Formula, Space group, Method, Result
Fe1 Mg14 Sb1, P-6m2, r²SCAN, "electrons per atom (filled shells, Fe 3d) 6.7; band centre from the Fermi level (filled shells, Fe 3d) -2.99 eV; electrons per atom (filled shells, Sb 5s) 1.9; band centre from the Fermi level (filled shells, Sb 5s) -9.80 eV; electrons per atom (filled shells, Sb 5p) 4.7; band centre from the Fermi level (filled shells, Sb 5p) -3.46 eV"
BaSn2O3, C2, r²SCAN, electron density of states mass 2.8 m_e; effective density of conduction states at 300 K 1.2e+20 per cm³; distance to the next conduction band 0.63 eV; hole mass 2.7 m_e; hole density of states mass 5.9 m_e; effective density of valence states at 300 K 3.6e+20 per cm³